When B incorporated on the Fe sublattice (site 1 of 2) in Fe3O4 [Amm2] (on 1 of 18 sublattice sites) is calculated with DFT-PBEsol (remark: doubtful: it relaxed to a cell whose proportions differ from the given one's by over 8%), the substitutional energy is -0.11 eV.

We ran mTASK on a neutral As monovacancy (site 2 of 2) in MnHfAs2O8 [I-4m2] (36-atom supercell) (remark: not the ground state; doubtful) and found that its net spin magnetization integrated over the cell is 10 μ_B and its highest spin moment of any atom is 4.538 μ_B.

When Mg4Ni3Cu [C2/m] is calculated with DFT-r2SCAN, the mean atomic volume is 14.1 Å^3/atom.

When Pd4CuIn3 [P4/mmm] is calculated with DFT-r2SCAN, the electronic DOS in a window of about ±0.4 eV centered on the Fermi energy is 0.312 states/eV per atom.